Calculated properties

- La2Zn4GaSi3 [P-4m2]: DFT (r2SCAN) Re(ε) at 633 nm 2.9, imaginary part of the dielectric function at 633 nm 26
- Mg3Ni2Sn [Fd-3m]: DFT (r2SCAN) Re(ε) at 633 nm -11, imaginary part of the dielectric function at 633 nm 21
- TlGaSnSe3 [Cmcm]: r2SCAN+rVV10 Re(ε) at 633 nm 14, imaginary part of the dielectric function at 633 nm 7.3
- AuF (gold(I) fluoride) [Pnma]: r2SCAN+rVV10 Re(ε) at 633 nm 6.5, imaginary part of the dielectric function at 633 nm 9.2
- Ca2PdSi [Amm2]: DFT (r2SCAN) Re(ε) at 633 nm -2.0, imaginary part of the dielectric function at 633 nm 15
- Sr2Cu2AsP [P-6m2]: DFT (r2SCAN) Re(ε) at 633 nm 21, imaginary part of the dielectric function at 633 nm 8.0
- La2Rh2Al [Cmce]: DFT (r2SCAN) Re(ε) at 633 nm 1.5, imaginary part of the dielectric function at 633 nm 20
- LaSc2Cu9 [P63/mmc]: DFT (r2SCAN) Re(ε) at 633 nm -9.6, imaginary part of the dielectric function at 633 nm 12
- Ba3Pd2Bi7 [Cmmm]: r2SCAN+rVV10 Re(ε) at 633 nm -4.2, imaginary part of the dielectric function at 633 nm 18
- Sr3Cu2Ge4 [C2/m]: DFT (r2SCAN) Re(ε) at 633 nm 7.0, imaginary part of the dielectric function at 633 nm 13
- Ag2GeAsSe4 [P1]: DFT (r2SCAN) Re(ε) at 633 nm 16, imaginary part of the dielectric function at 633 nm 11
- YRuGe [I4/mmm]: DFT (r2SCAN) Re(ε) at 633 nm 10, imaginary part of the dielectric function at 633 nm 19
- Y2Hf2N3 [C2/m]: DFT (r2SCAN) Re(ε) at 633 nm -1.7, imaginary part of the dielectric function at 633 nm 9.8
- Zr2Co [Cmcm]: DFT (r2SCAN) Re(ε) at 633 nm 0.95, imaginary part of the dielectric function at 633 nm 25
- WRuAl [Cmcm]: DFT (r2SCAN) Re(ε) at 633 nm 14, imaginary part of the dielectric function at 633 nm 18
- SrPdZnSi2 [I-4m2]: DFT (r2SCAN) Re(ε) at 633 nm 3.9, imaginary part of the dielectric function at 633 nm 9.2